DFT results

[r²SCAN] monoclinic HfO2 [No. 14], interstitial hydrogen, charge +1, C1 symmetry, atom: the defect's H, with 1 O and 1 Hf as neighbours: ∠O–H–Hf = 68 degrees, d(H···O) to the closest acceptor that O–H points towards = 1.93 Å, O···O distance to the nearest acceptor that the O–H bond points toward = 2.61 Å, O-H···O angle to the nearest acceptor that the O-H bond points toward = 124 degrees